Simulation summary

| Crystal | Symmetry | System | Theory | Remark | Result |
|---|---|---|---|---|---|
| gas-phase reaction ZnHEt → ZnH2 + C2H4 | - | - | PBE0-D3(BJ) | - | transition-state imaginary wavenumber (magnitude) 831 cm^-1; C-H distance of the breaking bond at the TS 1.677 angstrom; Zn-C distance of the breaking bond at the TS 2.091 angstrom; dTS(Zn-H), forming bond 1.657 angstrom |
| the reaction CH2CCH* → CHCCH* + H* on Rh(211) | - | - | rev-vdW-DF2 | this method missed its lab check | ETS − EIS, with the adsorbed reactant as initial state 0.58 eV |
| gas-phase reaction TeH(iBu) → TeH2 + Me2C=CH2 | - | - | CCSD(T)//PBE0-D3(BJ) | not checked against measurements | ΔrH(298 K) 76.2 kJ/mol |
| amorphous HfO2 surface with an OH density of 6.7 nm⁻² | - | reaction O-H* + PH2(tBu) → O-PH(tBu)* + H2 (PH2(tBu) = (tert-butyl)phosphine), 1.19 nm² periodic slab model | optB88-vdW//r²SCAN+rVV10 | r2SCAN+rVV10 missed its lab check on barriers; one patch of a glass that a learned potential made; other bonds change too | activation barrier relative to the adsorbed state 2.17 eV; TS energy relative to separated reactants 1.09 eV |
| InGaZnO4 | P2/m | vacancy of Ga next to a vacancy of O, with its cations ordered, on the O site with 2 Ga + 2 Zn neighbours at a mean 1.99 Å, net spin 1 μB at charge +2 and 2 μB at charge +1, in a metastable form at charge +2 | HISS | may be a broken-symmetry spin state; one charge is never the lowest (negative U); such values missed their lab check | emission FWHM at 0 K for electron capture in charge state +2 0.51 eV |
| atomic H adsorbed on bare bixbyite In2O3(111) | - | coverage of 0.56 nm⁻² | RPBE-D3//r²SCAN+rVV10 | not checked against measurements; a self-trapped state could be lower; the gap nearly closes, so it's sensitive to the cell and method | ΔE_ads (negative means binding) -3.46 eV; adsorption energy relative to ½ H2 -1.18 eV |
| wurtzite ZnO | P63mc | complex formed by a missing Zn atom and a Li substitutional on Zn, charge-state-specific ground-state geometry | HSE06 | the pair may not be bound; not checked against measurements | ΔE_form at ε_vol = -1.5% (hydrostatic), q = -3, EF at VBM 3 meV; ΔE_form at ε_vol = +1.5% (hydrostatic), q = -3, EF at VBM -32 meV; strain-induced shift in formation energy under -2% in-plane biaxial strain on (001), q = -3, EF = E_VBM -29 meV; strain-induced shift in formation energy under +2% in-plane biaxial strain on (001), q = -3, EF = E_VBM -98 meV; formation energy at -1% strain under [100] uniaxial stress relative to the unstrained crystal, charge state -3, energetically most favourable orientation, Fermi level at the valence band maximum -51 meV; formation energy at +1% strain under [100] uniaxial stress relative to the unstrained crystal, charge state -3, energetically most favourable orientation, Fermi level at the valence band maximum -59 meV |
| gaseous TaH2⁻ | - | triplet, anion of: tantalum dihydride | B2GP-PLYP-D3(BJ)//ωB97X-D3(BJ) | the singlet is spin-contaminated, so the true gap is probably about twice this; a ground state's spin is unsure; spin-contaminated | ΔE(triplet → singlet) excluding zero-point energy 0.22 eV |